Simulation summary

Task: estimate the scalar-relativistic r2SCAN result for an isolated pair of neutral Mo and Cs atoms (lowest electronic state found, classical scattering by the repulsive part of the potential, Mo striking Cs at rest, by laboratory energy) (remark: not checked against measurements).
Answer: nuclear stopping cross section per target atom at a projectile energy of 172 eV 476 eV Å², nuclear stopping cross section per target atom at a projectile energy of 517 eV 904 eV Å², nuclear stopping cross section per target atom at a projectile energy of 1722 eV 1640 eV Å² and nuclear stopping cross section per target atom at a projectile energy of 5166 eV 2660 eV Å²

Task: estimate the r2SCAN+rVV10 on rescaled rev-vdW-DF2 geometries result for subsurface N_i in Ru(0001) (1.7 N atoms/nm², lowest-energy site 2.15–4.3 Å below the surface) (remark: the same calculation in rev-vdW-DF2 missed its lab check on pure metals).
Answer: energy change on absorbing one nitrogen atom from NH<sub>3</sub> gas, leaving 3/2 H<sub>2</sub> in the gas phase (negative if energy is released) 2.90 eV and energy with respect to surface-adsorbed N 3.23 eV

Q: What does r2SCAN+rVV10//rev-vdW-DF2 give for the elementary step *CoO → *Co + *O on Co(0001) (remark: this method puts whole depositions too far uphill)?
A: The reaction energy for separately adsorbed reactants and products is -0.01 eV.

Task: estimate the rev-vdW-DF2 result for the band of the Si-H stretch of SiH bonded to three Si (3 modes per cell) at the reacting site after the step AsH3(g) → AsH2* + H* (at two bonded surface atoms (bare Si and bare Si)) on otherwise H-covered Si(110) (1.3 nm² cell) (remark: the product may have lower forms).
Answer: mean bond distance of the stretching bonds 1.506 Å

Task: estimate the DFT (r2SCAN) result for an O atom (bonded to 3 In and 1 Zn; 2.71 Å from the defect) at an O vacancy holding two H (charge 0; as two H on metals; the missing O was bonded to 3 In; nearest metals In at 2.0 Å, In at 2.1 Å, In at 2.3 Å, In at 2.8 Å and In at 3.3 Å) in amorphous In-Zn oxide (In:Zn = 5:1) (remark: such values missed their lab check; a learned potential made the glass).
Answer: C_Q (e²qQ/h) of ¹⁷O -1.46 MHz and η (EFG) 0.36

Q: What does LC-ωPBE-D3(BJ)/SMD//B3LYP-D4 give for Ge-H oxidation of the Ge model cluster Ge(GeH<sub>3</sub>)<sub>3</sub>-H by HO<sub>2</sub>⁻(aq) (3 additional explicit water molecules, 1 M etchant, single-step oxidation) (remark: this method missed its lab check; the change with temperature is unreliable; ωB97M-V's barriers for Ge and SiGe are far above those from measured etch rates)?
A: The log10 of the per-bond transition state theory rate in s⁻¹ at 80 °C in 1 M etchant is -10.8.

Q: What does DLPNO-CCSD(T)/CBS//B3LYP-D4 plus ωB97M-V/SMD solvation give for the aqueous cleavage of the Ge-Si bond of GeH(SiH3)(OH)-SiH3 (a cluster model of SiGe) by water (3 further explicit waters, in pure water, an alternative to the lowest path found, direct path with no adduct) (remark: this method missed its lab check; rough, as a constrained structure stands in for a saddle; ωB97M-V's barriers for Ge and SiGe are far above those from measured etch rates)?
A: The activation free energy at 25 °C (largest rise from the reactants or any earlier minimum) is 183.9 kJ mol⁻¹.

Q: What does hybrid DFT (HSE06) give for Sn on In's site next to a vacancy of Ga in InGaZnO4 (P2/m) (Ga and Zn ordered in rows, charge -1, spin 1/2, on the In site with 6 O at a mean 2.19 Å, about C1 symmetry, nucleus: O with 2 Ga at 1.90 to 1.91 Å and 1 Zn at 1.99 Å, 2.59 Å from the atom with the most spin)?
A: The ¹⁷O isotropic hyperfine coupling constant is -7.02 MHz, the ¹⁷O axial hyperfine parameter b with A∥ = a + 2b is -6.69 MHz, the electric quadrupole interaction constant eQV_zz/h of O-17 is 4.89 MHz, the quadrupole asymmetry parameter is 0.63, the Voronoi atomic spin population ρ is 0.034 electrons and the integrated s spin density inside the atomic PAW sphere is 0.001 electrons.

Task: estimate the r2SCAN on r2SCAN+rVV10 geometries result for a C atom (bonded to 3 H and C; C-C 1.53 Å) of intact adsorbed ZnEt2 on adsorbate-free Mo (110) facet (adsorbed at an areal density of 0.89/nm²) (remark: at best metastable, as a reacted form is lower).
Answer: Bader atomic charge q(C) in the electronic ground state 0.04 e

Task: estimate the r2SCAN+rVV10 result for one H2O molecule in hydrogenated amorphous carbon (a-C:H, 36 at.% H, C<sub>96</sub>H<sub>54</sub> cell) (at rest in the lowest-energy site of one cell, centered 2.38 Å from the nearest atom of the pristine glass, shortest H–H contact 2.19 Å) (remark: the glass is a bond-switching model; for the intact gas, which may also react with the glass).
Answer: overall charge on the molecule by Bader partitioning -0.04 e, longest intramolecular bond length 0.976 Å, max. glass-atom displacement 0.08 Å and deformation energy of the glass 0.01 eV

Task: estimate the r2SCAN+rVV10//rev-vdW-DF2 result for solid Si2H6O (SMILES [SiH3]O[SiH3]) (molecular crystal, P212121, Z = 4 (primitive cell)) (remark: the same calculation in rev-vdW-DF2 missed its lab check on differences between like compounds).
Answer: magnitude of the static lattice energy (vibrations neglected) 45.1 kJ mol⁻¹ and ΔH<sub>sub</sub>(298 K) 39.3 kJ mol⁻¹

Task: estimate the r2SCAN on HSE06 geometries result for a vacancy of Zn next to interstitial H in wurtzite ZnO (P63mc) (charge +1, spin 1, about Cs symmetry, nucleus: O with 3 Zn at 2.01 to 2.02 Å, with the most spin, mean of 2 alike) (remark: in a test radical the isotropic part was over 25% off the all-electron value).
Answer: ¹⁷O isotropic hyperfine coupling constant -30.8 MHz and ¹⁷O axial hyperfine parameter b with A∥ = a + 2b -37.1 MHz